Formula	Space group	System	Method	Remark	Substitution energy [eV]
Ga₆P₅N	Cm	Zn_{Ga} (site 2 of 4), 1 in 18	PET-OMAD-S (machine-learned potential)	-	0.3
MnLiO₂	P2/c	Co_{Mn}, 1 in 8	PBEsol	-	1.9
CoNiSi4	R-3m	Ru substituting for Co, 1 in 4	PBE	doubtful: it includes the strain energy of another functional's geometry	0.8
Mo₃WS₃Se₅	P3m1	Cl_{S} (site 3 of 3), 1 in 9	LDA	doubtful: it includes the strain energy of another functional's geometry	1.1